First-principles data

Compound	Space group	Method	Result
HgIn2LaSi	I4mm, tetragonal	DFT (r2SCAN)	density of states within about 0.2 eV of the Fermi level 0.423 states/eV per atom
ZnZr2Cd2	I4/mmm, tetragonal	PET-MAD-S 1.6 (machine-learned potential)	elastic constant C44 60.07 GPa; Poisson's ratio (Hill average) 0.328; longitudinal speed of sound in a polycrystal 4.024 km/s; transverse speed of sound in a polycrystal 2.034 km/s; elastic Debye temperature 250.0 K